Calculated properties

GGA-PBEsol gives MgLi in R-3m an energy of formation of -0.03 eV/atom. GGA-PBE predicts that Bi2FeAlO6 in P4/mmm has a volume of 11.2 Å³/atom.